First-principles data

We ran DFT-PBE on rhombohedral Bi (remark: doubtful) and found that its N(E) within ~0.4 eV of EF is 0.188 states/eV per atom.

When Pt3Te5Se (R3) is calculated with PBE+D3(BJ), the density ρ is 10.25 g/cm3, the mean nearest-neighbour distance is 2.647 Å, the unit cell dimension a is 6.938 Å, the lattice parameter c is 15.18 Å, the Se–neighbour distance averaged over the 3 closest atoms is 2.595 Å and the Te–neighbour distance averaged over the 3 closest atoms is 2.693 Å.

When rhombohedral TaNaO3 (R-3) is calculated with DFT-PBE, the calculated bandgap is 4.67 eV. In experiments on TaNaO3 (orthorhombic, Pnma), the band gap is 4.1 eV (direct).

We ran SevenNet-l3i5 (machine-learned potential) on the As_O defect (site 3 of 5) in monoclinic SiO2 (C2) (1/16 substitution) and found that its substitutional energy is 5.76 eV.

When a sheet of rhombohedral Sb2Te3 (R-3m) (2-layer slab) is calculated with DFT (LDA), the orientationally averaged effective hole mass (harmonic average) is 0.117 m_0.

When orthorhombic SnGeO4(0 1 0) surface (Cmmm) (10.0 Å thick layer) is calculated with MACE-MPA-0 (machine-learned potential), the surface energy per unit area is 1.09 J/m2.

We ran DFT (LDA) on tetragonal FeS (P4/nmm) and found that its N(E) within ~0.2 eV of EF is 0.508 states/eV per atom and its ⟨vF⟩ is 3.265 10⁵ m/s.

When monoclinic PtPdSi (Pm) is calculated with DFT-r2SCAN, the N(E) within ~0.4 eV of EF is 0.184 states/eV per atom.

When cubic WNiSrBaO6 (F-43m) is calculated with DFT-PBEsol, the maximum site-projected spin moment is 1.579 μB.

When orthorhombic Sn4Cu(1 1 0) surface (Ccce) (8.3 Å thick layer) is calculated with DFT-PBE (remark: doubtful), the N(E) within ~0.2 eV of EF is 0.389 states/eV per atom.

When monoclinic Sc3InYN5 (Cm) is calculated with LDA (VWN) (remark: doubtful: it includes the strain energy of another functional's geometry), the energy of mixing ΔE_mix (reference states: Y2Sc3N5 and In2Sc3N5, both in space group C2/m) is -3.278 meV per atom.

When the Sc_Mo defect (next to 6 Se) in trigonal Mo2SSe3 (P3m1) (1/8 substitution) is calculated with PBE+D3(BJ), the substitutional energy is 0.34 eV.

When orthorhombic TiTa3(0 1 0) surface (Cmmm) (7.0 Å thick layer) is calculated with DFT-PBE, the mean nearest-neighbour distance is 2.782 Å, the separation of the film's two opposite outermost atomic planes is 4.542 Å and the minimum distance between any two atoms is 2.761 Å.

When beta-SiC is calculated with PET-OMAD-S (machine-learned potential), the enthalpy of mixing ΔH_mix with respect to pure Fd-3m carbon and Fd-3m silicon is -273.6 meV per atom.

We ran DFT (LDA) on a sheet of hexagonal InS (P63/mmc) (1 ML) and found that its cleaving energy is 0.18 J/m2.

When the (100) surface of CsMoFeP2 (I-4m2) (3.9 Å film) is calculated with DFT-PBE (remark: doubtful), the magnetic moment per atom is 0.20 μ_B/atom.